DFT results

## intermetallic La₃NiGa₈Al₂ (Pmmm, #47)
r2SCAN meta-GGA results
resistivity times mean free path along worst axis: 81.0 ×10⁻¹⁶ Ω m²